DFT results

[DFT-HSE06] SrMoN3 in P1, triclinic: calculated maximum gap around the Fermi energy = 1.509 eV, calculated E_LUMO − E_HOMO = 1.509 eV